Crystal, Space group, Method, Result
Cd2Mn3Te5, R3m, r2SCAN+rVV10, density 6.65 g/cm³; energy above competing phases 70 meV/atom; cohesive energy 3.03 eV/atom; states at Fermi level 0.04 per eV per atom
RbAgF2, Cmcm, r2SCAN's harmonic phonons, "zero-point shift of the gap at a fixed lattice, with r2SCAN's phonons -296 meV; shift of the gap at 300 K at a fixed lattice, with r2SCAN's phonons -451 meV"
NiCoMnF6, P-31c, r2SCAN+U, largest atomic moment 4.26 μB; magnetisation 0.67 T; lead of parallel spins over the best other order -27 meV per magnetic atom
Al2 Be1 O6 Ti1, P-1, r²SCAN, formation energy -3.23 eV/atom
Cu1 Hf1 Mg1, P4/nmm, GGA-PBE, density 7.95 g/cm³; energy above competing phases 3 meV/atom; cohesive energy 3.95 eV/atom; states at Fermi level 0.34 per eV per atom
Lu1 Mg1 O6 V2, P1, r2SCAN+U, density 6.19 g/cm³
I2 Pb1 S2 Sn2, C2/m, HSEsol, magnetic moment 0.00 μB/atom
LaRu2P2, I4/mmm, r²SCAN, magnetic moment 0.00 μB/atom